Na2(OH)2·3H2O (P2, No. 3); r²SCAN+rVV10; formation energy: -1.22 eV/atom
LiBePO4 (Pna21); G0W0 from r²SCAN; calculated excess of the least direct gap over the band gap by G0W0, before the exciton: 0.08 eV
Ba2PdO2 (I4/mmm, No. 139); HSE; calculated band gap: 1.32 eV
RbNiO2 (Cmcm, No. 63); r²SCAN+rVV10 (remark: the magnetic order is undecided); largest atomic moment: 0.64 μB; magnetisation: 0.00 T